crystal & case & theory & remark & onset of the O K-edge absorption (where the cross-section reaches 0.25 Mb) [eV] & centroid of the O K-edge absorption (over 528 to 548 eV) [eV] & peak energy of the O K-edge absorption (1st of 4 peaks) [eV] & peak energy of the O K-edge absorption (2nd of 4 peaks) [eV] & peak energy of the O K-edge absorption (3rd of 4 peaks) [eV] & peak energy of the O K-edge absorption (4th of 4 peaks) [eV] \\
\hline
amorphous InGaZnO4 with a low mass density of 4.75 g cm⁻³ & O atom (neighbours Zn at 1.83 Å (which has 3 O), Ga at 1.88 Å (4 O), In at 2.08 Å (4 O); 3.21 Å from the defect) at an O vacancy (charge +2; the missing O was bonded to 2 In and 1 Zn; nearest metals Zn at 2.4 Å, Zn at 2.8 Å, In at 2.9 Å, Ga at 3.9 Å and Zn at 4.0 Å), 1 eV broadening, energies calibrated against the measured ZnO peak & r2SCAN with a full core hole & such values missed their lab check; a learned potential made the glass; includes a lasting rearrangement of the glass & 531.91 & 538.82 & 533.0 & 536.8 & 542.5 & 546.5 \\